Task: estimate the DFT (r2SCAN) result for CaMn7O12 (space group Im-3) (remark: not the ground state).
Answer: magnetic moment per atom 1.35 Bohr magnetons per atom

Task: estimate the DFT (r2SCAN) result for RuNi6Cu (space group P4/mmm).
Answer: magnetic moment per atom 0.74 Bohr magnetons per atom

Task: estimate the mBEEF result for K2MnFeC6N6 (space group Fm-3m).
Answer: magnetic moment per atom 0.31 Bohr magnetons per atom

Q: What does hybrid DFT (HSE06) give for BaSrTiRuO$_{6}$ (space group F$\bar{4}$3m, #216) (+3% uniaxial strain parallel to [111])?
A: The magnetic moment per atom is 0.20 Bohr magnetons per atom.

Q: What does DFT (r2SCAN) give for Ta4Ru2CoCu (space group Amm2)?
A: The magnetic moment per atom is 0.28 Bohr magnetons per atom.

Task: estimate the DFT (LDA) result for intermetallic FeNi$_{4}$Cu$_{2}$ (space group C2/m, #12).
Answer: magnetic moment per atom 0.63 Bohr magnetons per atom

Task: estimate the DFT-PBEsol result for intermetallic VIr$_{4}$Fe$_{3}$ (space group I4/mmm, #139) (remark: not the ground state; doubtful: it relaxed to a cell whose proportions differ from the given one's by over 8%).
Answer: magnetic moment per atom 0.65 Bohr magnetons per atom

Task: estimate the EV93 result for NaMnSb$_{2}$ (sodium manganese antimonide) (space group P4/nmm, #129).
Answer: magnetic moment per atom 0.00 Bohr magnetons per atom